Calculated properties

Mg2SiO4 (space group Cmc21), Nb substituting for Mg (4-fold site), 1 in 12 / HSE06 / substitution energy: 5.1 eV
D022 VPt3 (space group I4/mmm), Zr substituting for Pt (site 2 of 2), 1 in 27 / PBEsol / substitution energy: -1.1 eV
Co$_2$HfSi$_2$ (space group I4/mmm), gallium-on-silicon substitution (Ga$_\text{Si}$), 1 out of 10 / r2SCAN+SOC (remark: doubtful: it includes the strain energy of another functional's geometry) / substitution energy: 1.2 eV
PtPdSi (space group Pnma), gold-on-palladium substitution (Au$_\text{Pd}$), 1 out of 8 / r2SCAN / substitution energy: 1.3 eV
Pd$_6$Al$_5$ (space group C2/m), cadmium-on-palladium substitution (Cd$_\text{Pd}$) (13-fold site), 1 out of 18 / PET-OMat-S (machine-learned potential) (remark: doubtful: a label or description may not fit the structure that was computed) / substitution energy: 1.0 eV
B20 NiSi (space group P213), Rh substituting for Ni, 1 in 16 / HSE06 / substitution energy: -1.2 eV
Cs$_3$RbBr$_4$ (space group I4/mmm), barium-on-rubidium substitution (Ba$_\text{Rb}$), 1 out of 5 / MACE-MPA-0 (machine-learned potential) / substitution energy: -0.3 eV
CaZnAl (space group C2/m), Cd substituting for Zn, 1 in 12 / PET-OMAD-S (machine-learned potential) / substitution energy: 0.0 eV
HfZr$_3$P$_4$ (space group Pm$\bar{3}$m), antimony-on-phosphorus substitution (Sb$_\text{P}$) (next to 2 Hf and 4 Zr), 1 out of 16 / r2SCAN / substitution energy: 2.2 eV
Zr$_3$AlC$_2$ MAX phase (space group P6$_3$/mmc), mercury-on-aluminum substitution (Hg$_\text{Al}$), 1 out of 6 / SevenNet-l3i5 (machine-learned potential) / substitution energy: 0.4 eV
Ta2NbIn2Se6 (space group C2), Hf substituting for Ta, 1 in 6 / PBEsol / substitution energy: -0.8 eV
Sn$_2$Si$_5$ (space group P1), boron-on-silicon substitution (B$_\text{Si}$) (site 10 of 10), 1 out of 20 / SevenNet-0 (machine-learned potential) / substitution energy: 0.7 eV
InGa$_3$Se$_3$S (space group R3m), aluminum-on-gallium substitution (Al$_\text{Ga}$) (next to 1 Ga and 3 S), 1 out of 12 / LDA (remark: doubtful: it includes the strain energy of another functional's geometry) / substitution energy: -0.5 eV
In$_7$GaAs$_4$Sb$_4$ (space group Pm), selenium-on-arsenic substitution (Se$_\text{As}$) (site 4 of 4), 1 out of 8 / OFR2 (remark: doubtful: it includes the strain energy of another functional's geometry) / substitution energy: -0.3 eV
MgScIrPt (space group P4mm), cadmium-on-magnesium substitution (Cd$_\text{Mg}$), 1 out of 8 / PBEsol / substitution energy: 1.0 eV
Zr2InC (space group R-3m), Ag substituting for In, 1 in 7 / MS1 (remark: doubtful: it includes the strain energy of another functional's geometry) / substitution energy: 0.9 eV
In$_2$Se$_5$ (space group P1), sulfur-on-selenium substitution (S$_\text{Se}$) (site 4 of 5), 1 out of 20 / r2SCAN+D3(BJ) / substitution energy: -0.1 eV
Cu2HgSnTe4 (space group I-42m), Ge substituting for Te, 1 in 16 / r2SCAN+D3(BJ)-ATM+SOC (remark: doubtful: it includes the strain energy of another functional's geometry) / substitution energy: 1.4 eV
MgCu$_4$In (space group F$\bar{4}$3m), silver-on-copper substitution (Ag$_\text{Cu}$), 1 out of 16 / PBEsol / substitution energy: 0.3 eV
CoZnSb (space group F$\bar{4}$3m), phosphorus-on-antimony substitution (P$_\text{Sb}$), 1 out of 8 / PBEsol / substitution energy: -0.2 eV
AlB2-type YB2 (space group P6/mmm), Sb substituting for Y, 1 in 18 / PBEsol / substitution energy: 2.9 eV
Al$_6$P$_5$Sb (space group C2), sulfur-on-antimony substitution (S$_\text{Sb}$), 1 out of 4 / r2SCAN+SOC (remark: doubtful: it includes the strain energy of another functional's geometry) / substitution energy: -1.1 eV
BaGe3 (space group I4/mmm), Ca substituting for Ba (12-fold site), 1 in 8 / MACE-MPA-0 (machine-learned potential) / substitution energy: 0.2 eV
Nb3CrAl2C2 (space group P3m1), Zn substituting for Al (15-fold site), 1 in 8 / PET-OMAD-S (machine-learned potential) / substitution energy: 0.7 eV